Calculated properties

FeB2 [Pnma, orthorhombic], (100) face, t_film = 4.8 Å by vdW-DF-cx (remark: doubtful: it includes the strain energy of another functional's geometry) => surface energy γ 3.24 J/m²
ordered W0.5Mo0.5Si2 [C2/m, monoclinic], (100) face, t_film = 15.7 Å by PBE (remark: doubtful: it includes the strain energy of another functional's geometry) => surface energy γ 2.43 J/m²
ordered Si0.5Ge0.5O2 [Cmmm, orthorhombic], (100) face, t_film = 6.1 Å by PBE => surface energy γ 0.77 J/m²
wurtzite GaAs [P63mc], (11-20) surface, 10.2 Å film by r²SCAN => surface energy γ 0.63 J/m² [experiment: GaAs (F-43m): surface energy = 0.87 J/m² ((110) face, fracture energy, fracture experiments)]
rhombohedral Al4C3, (11-20) face, t_film = 6.7 Å by PBEsol => surface energy γ 1.96 J/m²
Na4H3F [P4/mmm, tetragonal], (110) face, t_film = 9.5 Å by PBEsol+D3(BJ) (remark: doubtful: it includes the strain energy of another functional's geometry) => surface energy γ 0.47 J/m²
TiGeSi [F222, orthorhombic], (110) face, t_film = 8.5 Å by PBE => surface energy γ 1.83 J/m²
TiVO4 [Cmmm, orthorhombic], (010) face, t_film = 6.6 Å by vdW-DF2 (remark: doubtful: it includes the strain energy of another functional's geometry) => surface energy γ 0.38 J/m²
hexagonal GaN, (11-20) face, t_film = 4.8 Å by SevenNet-l3i5 (machine-learned potential) => surface energy γ 1.61 J/m²
MnP-type ZrTe, (100) face, t_film = 11.1 Å by PET-MAD-S 1.6 (machine-learned potential) => surface energy γ 1.29 J/m²
ordered Mg0.5Zn0.5O [Pmn21, orthorhombic], (100) face, t_film = 6.5 Å by PW91 (remark: doubtful: it includes the strain energy of another functional's geometry) => surface energy γ 1.30 J/m²
NbW2MoSi8 [Cmmm, orthorhombic], (010) face, t_film = 7.9 Å by PBE (remark: doubtful: it includes the strain energy of another functional's geometry) => surface energy γ 2.28 J/m²
HfO2 [Pbca, orthorhombic], (001) face, t_film = 15.3 Å by PBEsol (remark: doubtful: it includes the strain energy of another functional's geometry) => surface energy γ 1.72 J/m²
LiAuO [I4/mmm, tetragonal], (100) face, t_film = 9.2 Å by r2SCAN+SOC (remark: doubtful: it includes the strain energy of another functional's geometry) => surface energy γ 1.88 J/m²
NaLaOSe [R3m, rhombohedral], (11-20) face, t_film = 16.0 Å by r²SCAN (remark: doubtful: it includes the strain energy of another functional's geometry) => surface energy γ 0.43 J/m²
RuIrCo3 [I4mm, tetragonal], (110) face, t_film = 7.4 Å by PBEsol => surface energy γ 3.01 J/m²
ordered In0.5Ga0.5As0.5Sb0.5 [P3m1, trigonal], (11-20) face, t_film = 8.5 Å by LDA => surface energy γ 0.39 J/m²
ZnBi [Pbca, orthorhombic], (010) face, t_film = 7.9 Å by PBEsol => surface energy γ 0.16 J/m²
CdSnSb2 [P3m1, trigonal], (11-20) face, t_film = 9.2 Å by PET-OMat-S (machine-learned potential) => surface energy γ 0.28 J/m²
WAl5 [P6322, hexagonal], (10-10) face, t_film = 12.6 Å by PET-OMat-S (machine-learned potential) => surface energy γ 1.99 J/m²
Y2Sc3N5 [I4/mmm], (110) surface, 4.7 Å film by PBEsol => surface energy γ 1.12 J/m²
TiVGe4 [F222], (110) surface, 4.2 Å film by r²SCAN => surface energy γ 1.00 J/m²
HfZrN [Pmn21, orthorhombic], (100) face, t_film = 8.1 Å by PET-OMAD-S (machine-learned potential) => surface energy γ 2.28 J/m²
MoNbAs2 [P-3m1, trigonal], (10-10) face, t_film = 14.4 Å by PBEsol => surface energy γ 1.57 J/m²
TaTiRu2 [P4/mmm, tetragonal], (110) face, t_film = 4.3 Å by PET-OMat-S (machine-learned potential) => surface energy γ 2.20 J/m²
WN [P63/mmc, hexagonal], (10-10) face, t_film = 4.9 Å by PBE => surface energy γ 1.11 J/m²
WSiC2 [R3m, rhombohedral], (11-20) face, t_film = 4.7 Å by PET-OMat-S (machine-learned potential) => surface energy γ 1.96 J/m²
Sr4CuCoN4 [C2/m], (100) surface, 6.2 Å film by MACE-MPA-0 (machine-learned potential) => surface energy γ 0.58 J/m²
Ga2PBi [R3m, rhombohedral], (11-20) face, t_film = 4.2 Å by MACE-MPA-0 (machine-learned potential) => surface energy γ 0.32 J/m²
FeB-type TiSi [Pnma, orthorhombic], (010) face, t_film = 9.1 Å by LDA (remark: doubtful: it includes the strain energy of another functional's geometry) => surface energy γ 2.34 J/m²
TiNbMo2 [Imm2], (010) surface, 8.8 Å film by r2SCAN+rVV10 (remark: doubtful: it includes the strain energy of another functional's geometry) => surface energy γ 2.82 J/m²
GeSiN2O [P21, monoclinic], (100) face, t_film = 4.8 Å by r2SCAN+rVV10 (remark: doubtful: it includes the strain energy of another functional's geometry) => surface energy γ 1.89 J/m²